Calculated properties

When Li2RbCsBr2Cl2 (Amm2) is calculated with HSE06, the formation energy per atom is -1.91 eV atom⁻¹.
When Hf2Mg2As3P (Pm) is calculated with PET-OMat-S (machine-learned potential), the formation energy per atom is -0.79 eV atom⁻¹.
When Ga4Al2Sb5As (C222) is calculated with r2SCAN, the formation energy per atom is 0.08 eV atom⁻¹.
When MoSeTe (P63mc) is calculated with rVV10, the formation energy per atom is -0.20 eV atom⁻¹.
When CuRbCs4O2Te (P4/mmm) is calculated with LDA (remark: doubtful: it includes the strain energy of another functional's geometry), the formation energy per atom is -1.19 eV atom⁻¹.
We ran PBEsol on Sc2Ru3Al (Cmmm) and found that its formation energy per atom is -0.53 eV atom⁻¹.
We ran HSE06 on SnO2 (P3221) (remark: doubtful: it includes the strain energy of another functional's geometry) and found that its formation energy per atom is -1.36 eV atom⁻¹. In experiments on SnO2 (tetragonal, P42/mnm), the formation enthalpy is -580.7 kJ/mol (298 K).
We ran vdW-DF-cx on Pt2InF8 (C2/m) (remark: doubtful: it includes the strain energy of another functional's geometry) and found that its formation energy per atom is -1.61 eV atom⁻¹.
We ran MS2 on CaRb2ClI3 (Immm) (remark: doubtful: it includes the strain energy of another functional's geometry) and found that its formation energy per atom is -1.91 eV atom⁻¹.
When Cd6TeS5 (P1) is calculated with PBEsol, the formation energy per atom is -0.49 eV atom⁻¹.
We ran PBEsol on AgPt2Pd2Ba (Imm2) and found that its formation energy per atom is -0.28 eV atom⁻¹.
We ran PBEsol on Zn2Mg3Se2Te3 (R3m) and found that its formation energy per atom is -0.74 eV atom⁻¹.